First-principles data

ScTaZn4 (space group P63mc) by r2SCAN+SOC -> density of states within about 0.4 eV of the Fermi level 0.910 states/eV per atom
Co4 Ga3 Hf1 (space group I4/mmm, No. 139) by mBEEF -> density of states within about 0.2 eV of the Fermi level 0.543 states/eV per atom
Mn1 P1 Sr1 Zn1 (space group P4/nmm, No. 129) by GGA-PBEsol -> elastic constant C13 34.34 GPa, elastic constant C33 96.29 GPa, elastic constant C44 8.84 GPa, largest spin moment on one atom 1.444 μB, Poisson's ratio (Hill average) 0.348, longitudinal speed of sound in a polycrystal 4.238 km/s
Al1 Bi2 In5 P4 (space group P3m1, No. 156) by SevenNet-l3i5 (machine-learned potential) -> bulk modulus 45 GPa
B3 Mn2 (space group P6_3/mmc, No. 194) by HSE -> energy of formation 0.44 eV/atom
As1 Cu3 Se4 (space group Pm, No. 6), lattice parameters set to Cu3AsS4 values by HSE -> calculated band gap 0.00 eV; vs lab value: unstrained As1 Cu3 Se4 (I-42m): band gap = 0.88 eV (298 K)
Ba3 Mn2 S6 (space group I4/mmm, No. 139), magnetic moments reversed on every other (110) plane by HSE -> largest spin moment on one atom 3.805 μB
rorisite (CaFCl), under biaxial strain of +2.4% in the (001) plane by HSE -> calculated smallest direct gap 7.281 eV